Compound; System; Functional; Remark; Enthalpy at 298 K relative to the separated reactants [kJ/mol]
the reactant complex of the gas-phase oxidative addition Ru(tmm)(CO)2 + NH3 → RuH(NH2)(tmm)(CO)2; "singlet; tmm: trimethylenemethane"; PW6B95-D3(BJ)//ωB97X-D3(BJ); not checked against measurements; -110.1
complex formed between RhCl(CO)2 and CH3 prior to the gas-phase abstraction yielding Rh(CO)2 and CH3Cl; in the doublet electronic state; PW6B95-D3(BJ)//ωB97X-D3(BJ); not checked against measurements; -110.0
the product complex of the gas-phase silylation Hf(N(CH3)2)4 + SiH4 → Hf(N(CH3)2)3(SiH3) + HN(CH3)2; singlet; PW6B95-D3(BJ)//ωB97X-D3(BJ); not checked against measurements; 11.2
reactant complex (RC) for MoOCl4 + Si(OH)(OSiH3)3 → Mo(OSi(OSiH3)3)(OH)Cl4 (gas phase); "singlet; second reactant: a molecular model of a lone silanol; surface modeled: silica"; r2SCAN-D4//ωB97X-D3(BJ); not checked against measurements; -62.5
an intermediate of the gas-phase ligand exchange HfI4 + AlCl3 → HfClI3 + AlCl2I; singlet, with both the old and the new bonds; r2SCAN-D4//ωB97X-D3(BJ); not checked against measurements; -76.3
reactant complex of the gas-phase reaction Mo(cyclo[CH2CHCHCHCHCHCH])(CO)2 + cyclo[NHSiH2NHSiH2] → MoH(cyclo[CH2CHCHCHCHCHCH])(cyclo[NSiH2NHSiH2])(CO)2; "singlet; second reactant: a molecular model of a silazane ring of two Si; surface modeled: silicon nitride"; r2SCAN-D4//ωB97X-D3(BJ); "not checked against measurements; a structure keeps a stray imaginary mode"; -119.0
Rh(CH2CHCH2)(CO)···HCl precursor complex on the gas-phase oxidative-addition pathway to RhH(CH2CHCH2)Cl(CO); 2S+1 = 1; ωB97M-V//ωB97X-D3(BJ); not checked against measurements; -55.6
the product complex of the gas-phase reaction HfCp2Cl2 + SiH(NH2)3 → HfHCpCl2 + Si(NH2)3(cyclo[CHCHCHCHCH]); "singlet; second reactant: a molecular model of a hydride on nitride; surface modeled: silicon nitride"; PW6B95-D3(BJ)//ωB97X-D3(BJ); not checked against measurements; 75.4
complex formed between MoCl5 and Si(NH2)4 in the gas phase before they react to yield Mo(NH2)Cl4 and SiCl(NH2)3; "doublet; second reactant: a molecular model of an amino group; surface modeled: silicon nitride"; PBE0-D3(BJ)//ωB97X-D3(BJ); not checked against measurements; -113.7
reactant complex of the gas-phase abstraction Cu(iPr-amd) + OH → Cu(CH3CH(CH2)NC(CH3)NCH(CH3)CH3) + H2O; "doublet; iPr-amd: N,N'-diisopropylacetamidinate"; PBE0-D3(BJ)//ωB97X-D3(BJ); not checked against measurements; -292.4
intermediate of the gas-phase oxidative addition Ru(cod)(CO)2 + H2 → RuH2(cod)(CO)2; "singlet, with both the old and the new bonds; cod: 1,5-cyclooctadiene"; r2SCAN-D4//ωB97X-D3(BJ); not checked against measurements; -45.4
the reactant complex of the gas-phase ligand exchange In(CH3)3 + AlH(CH3)2 → InH(CH3)2 + Al(CH3)3; singlet; PW6B95-D3(BJ)//ωB97X-D3(BJ); not checked against measurements; -60.6
an intermediate of the gas-phase ligand exchange SiF4 + AlH(CH3)2 → SiHF3 + Al(CH3)2F; singlet, with both the old and the new bonds; ωB97M-V//ωB97X-D3(BJ); not checked against measurements; -22.4
reactant-side complex (gas-phase insertion, SiH(CH3)3 + SiH2 → CH3SiH2SiH(CH3)CH3); 2S+1 = 1; PW6B95-D3(BJ)//ωB97X-D3(BJ); not checked against measurements; -77.7
gas-phase complex formed between NbCl5 and (CH3)2NNH2 before protolysis releases HCl and leaves Nb(CH3N(CH3)NH)Cl4; 2S+1 = 1; r2SCAN-D4//ωB97X-D3(BJ); not checked against measurements; -101.6
pre-reactive complex of MoOCl4 and NH3 in their gas-phase addition to form Mo(NH2)(OH)Cl4; 2S+1 = 1; ωB97M-V//ωB97X-D3(BJ); not checked against measurements; -59.6
an intermediate of the gas-phase ligand exchange Pt(CH2CHCH2)2 + SiH2Cl2 → Pt(CH2CHCH2)Cl + SiH2ClCH2CHCH2; singlet, whose only reacting bonds are the old Pt-C and the new Pt-Cl; r2SCAN-D4//ωB97X-D3(BJ); not checked against measurements; 23.6
the reactant complex of the gas-phase ligand exchange Rh(C2H4)2Cp + AlCl3 → Rh(C2H4)2Cl + AlCpCl2; singlet; PW6B95-D3(BJ)//ωB97X-D3(BJ); not checked against measurements; -119.9
product complex for RuO4 + Si(NH2)3 → RuO3 + Si(O)(NH2)3 in the gas phase; "doublet; second reactant: a molecular model of a K centre, which is a threefold Si with an unpaired electron; surface modeled: silicon nitride"; r2SCAN-D4//ωB97X-D3(BJ); not checked against measurements; -340.5
pre-reactive complex of MoOF4 and N2H4 in their gas-phase addition to form Mo(NH2NH)(OH)F4; 2S+1 = 1; ωB97M-V//ωB97X-D3(BJ); not checked against measurements; -64.6
product complex for MoO2Br2 + Si(OSiH3)3 → MoOBr2 + Si(O)(OSiH3)3 in the gas phase; "doublet; second reactant: a molecular model of an E′ centre, which is a threefold Si with an unpaired electron; surface modeled: silica"; ωB97M-V//ωB97X-D3(BJ); not checked against measurements; -352.0
Ru(C6H6)···NH3 precursor complex on the gas-phase oxidative-addition pathway to RuH(C6H6)(NH2); spin multiplicity 3; PBE0-D3(BJ)//ωB97X-D3(BJ) (ωB97X-V for some structures); not checked against measurements; -95.1
the reactant complex of the gas-phase ligand exchange MoOCl4 + SiH3N(CH3)2 → MoO(N(CH3)2)Cl3 + SiH3Cl; singlet; ωB97M-V//ωB97X-D3(BJ); not checked against measurements; -58.9
reactant complex of the gas-phase protolysis NiCp2 + N2H4 → Ni(NH2NH)Cp + CpH; spin multiplicity 3; PBE0-D3(BJ)//ωB97X-D3(BJ); not checked against measurements; -12.7